optB88-vdW//rev-vdW-DF2 run on Al(CH3)3 on Al/Sc-terminated Al3Sc(111) with 7.7 preadsorbed Br atoms/nm², lateral cell area: 1.16 nm² (remark: the same calculation in rev-vdW-DF2 missed its lab check on clean surfaces) finished: energy of adsorption (negative = exothermic) = -0.61 eV
ωB97M-V//r²SCAN+rVV10 run on MoF6 adsorbed on hydroxylated wurtzite ZnO(10-10), with 3.0 terminal OH, 3.0 bridging OH and 3.0 H2O per nm², coverage 0.75 per nm², intact (remark: not checked against measurements; at best metastable, as a reacted form is lower in r2SCAN+rVV10; a bond of the surface opens) finished: adsorption energy, defined as E(adsorbate/surface) − E(surface) − E(free adsorbate) = -1.88 eV
RPBE//rev-vdW-DF2 run on AlH(N(CH3)2)2 adsorbed on Al-terminated D023-ZrAl3(110) (remark: the same calculation in rev-vdW-DF2 missed its lab check) finished: energy of adsorption (negative = exothermic) = -1.76 eV, formation energy relative to Al(s), CH4(g), NH3(g) and H2(g) = 2.80 eV
rev-vdW-DF2 run on AlH3(N(CH3)3) adsorbed on Al-terminated Al3Ti(110) precovered with 15.0 F per nm², lateral cell area: 1.4 nm² (remark: this method missed its lab check on clean surfaces; the surface itself rearranges; the layer rearranges into a lower form than its reference; an adsorbed state may be short-lived; it may split as it lands; may include a further rebuilding of the surface) finished: energy of adsorption (negative = exothermic) = -0.81 eV
HSE06-D3//r²SCAN+rVV10 run on ZnEt2 adsorbed on bare 4H-SiC(11-20), adsorbed as the whole molecule, 0.93 per square nanometre (remark: the same calculation in r2SCAN+rVV10 missed its lab check; at best metastable, as a reacted form is lower in r2SCAN+rVV10) finished: adsorption energy, defined as E(adsorbate/surface) − E(surface) − E(free adsorbate) = -3.27 eV
rev-vdW-DF2 run on Ir(CH2CHCH2)3 on Ir(211) with 7.7 preadsorbed O atoms per nm², lateral cell area: 1.82 nm² (remark: this method missed its lab check on clean surfaces) finished: energy of adsorption (negative = exothermic) = -2.14 eV
HSE06-D3//r²SCAN+rVV10 run on SiMe3(NMe2) adsorbed on fluorinated bixbyite Y2O3(111), with 9.3 F per nm², adsorbed as the whole molecule, 0.52 per square nanometre (remark: not checked against measurements; one of several forms of this termination) finished: adsorption energy, defined as E(adsorbate/surface) − E(surface) − E(free adsorbate) = -1.07 eV
rev-vdW-DF2//r²SCAN+rVV10 run on adsorbed NH2 on a bare monoclinic WO3 (001) surface, adsorbed as the whole molecule, 0.92 per square nanometre (remark: not checked against measurements) finished: adsorption energy, defined as E(adsorbate/surface) − E(surface) − E(free adsorbate) = -1.22 eV
rev-vdW-DF2 run on CH3CH2I adsorbed on Ru(0001) precovered with 1.9 chd per nm², 1.59 nm² cell, chd: 1,3-cyclohexadiene (remark: this method missed its lab check on clean surfaces) finished: energy of adsorption (negative = exothermic) = -1.25 eV
RPBE//rev-vdW-DF2 run on AlI3/θ-CuAl2(001) (Al termination, Cl precoverage 8.2 nm⁻²), lateral cell area: 1.46 nm² (remark: the same calculation in rev-vdW-DF2 missed its lab check on clean surfaces; the surface itself rearranges; the layer rearranges into a higher form than its reference, and a lower one may exist) finished: energy of adsorption (negative = exothermic) = 0.36 eV
rev-vdW-DF2 run on SiH3N(CH3)2 adsorbed on Si-terminated tetragonal WSi2(112) precovered with 8.0 Cl per nm², 1.24 nm² cell (remark: this method missed its lab check on clean surfaces; the surface itself rearranges; the layer has a lower arrangement that the search missed; may include a further rebuilding of the surface) finished: energy of adsorption (negative = exothermic) = -0.42 eV
optB88-vdW//rev-vdW-DF2 run on BH3 on Mo(110) with 6.2 preadsorbed I atoms per nm², lateral cell area: 1.12 nm² (remark: the same calculation in rev-vdW-DF2 missed its lab check on clean surfaces) finished: energy of adsorption (negative = exothermic) = -1.84 eV, adsorption energy penalty vs. the clean surface (positive = weaker binding) = 0.97 eV
HSE06-D3//r²SCAN+rVV10 run on SiH2Cl2 adsorbed on a bare GaP(110) slab, adsorbed as the whole molecule, 0.80 per square nanometre (remark: the same calculation in r2SCAN+rVV10 missed its lab check; at best metastable, as a reacted form is lower in r2SCAN+rVV10) finished: adsorption energy, defined as E(adsorbate/surface) − E(surface) − E(free adsorbate) = -0.71 eV
RPBE-D3//r²SCAN+rVV10 run on SiHCl3 at the clean hexagonal La2O3(0001) surface, adsorbed as the whole molecule, 0.83 per square nanometre (remark: not checked against measurements; at best metastable, as a reacted form is lower in r2SCAN+rVV10) finished: adsorption energy, defined as E(adsorbate/surface) − E(surface) − E(free adsorbate) = -1.01 eV
optB88-vdW//rev-vdW-DF2 run on Ni(iPr-dad)2 adsorbed on Ni(111), iPr-dad: 1,4-diisopropyl-1,4-diazabutadiene (remark: the same calculation in rev-vdW-DF2 missed its lab check) finished: energy of adsorption (negative = exothermic) = -3.04 eV
HSE06-D3//r²SCAN+rVV10 run on RuCp2 adsorbed on α-cristobalite SiO2(101) with 4.9 OCH3 per nm², adsorbed as the whole molecule, 0.61 per square nanometre (remark: not checked against measurements; distant slab atoms move, so it may depend on the cell's size) finished: adsorption energy, defined as E(adsorbate/surface) − E(surface) − E(free adsorbate) = -0.58 eV